## short-circuited WN(0001)/Pca2_1-Hf0.5Zr0.5O2(001)/WN(0001) heterostructure with each electrode terminated by its W plane, thickness = 8 cation planes, ordered alloy configuration, misfit strain applied to the NiAs-type WN electrodes, abrupt interfaces and a single domain assumed, polarization w.r.t. nonpolar cubic fluorite
spin-polarized r²SCAN+rVV10 on geometries relaxed without spin results
remark: the same calculation in r2SCAN+rVV10 missed its lab check; the electrode is strained by up to 7.2%; sensitive to spin; includes any change in the interface's bonding
change in electron Schottky barrier height on polarization reversal (P away from minus toward the electrode): -0.11 eV

## short-circuited TiN(111)/Pca2_1-Hf0.5Zr0.5O2(001)/TiN(111) heterostructure with each electrode terminated by its Ti plane, 8 cation planes thick, ordered alloy, rock-salt TiN strained to fit the film, abrupt single-domain model, polarization counted from cubic fluorite, with Hf in place of all the outermost cations at its top interface, at the top electrode
RPBE on r²SCAN+rVV10 geometries results
remark: the same calculation in r2SCAN+rVV10 missed its lab check; includes any change in the interface's bonding
change in electron Schottky barrier height on polarization reversal (P away from minus toward the electrode): -0.17 eV

## wurtzite Al0.86B0.14N(0001) capacitor with short-circuited Rh(111) electrodes, MFM stack with abrupt interfaces, single-domain FE of 8 cation layers, lower-fraction cation in ordered zigzag chains, FCC rhodium strained to the FE lattice
RPBE on r²SCAN+rVV10 geometries results
remark: the same calculation in r2SCAN+rVV10 missed its lab check; includes any change in the interface's bonding
change in electron Schottky barrier height on polarization reversal (P away from minus toward the electrode): 0.82 eV

## tetragonal PbZr0.5Ti0.5O3(001) thin film (space group P4mm) with chromium (001) top and bottom electrodes shorted together, 16 cation planes thick, ending in (Zr,Ti)O2 below and PbO above, ordered alloy, bcc Cr strained to fit the film, abrupt single-domain model, at the bottom electrode
spin-polarized r²SCAN+rVV10 on geometries relaxed without spin results
remark: the same calculation in r2SCAN+rVV10 missed its lab check; sensitive to spin; carriers spilled into the film in r2SCAN+rVV10, so barriers and fields reflect a pinned band edge, not the interface; electrons in the film probably pin an interface's barrier; includes any change in the interface's bonding
change in electron Schottky barrier height on polarization reversal (P away from minus toward the electrode): 0.72 eV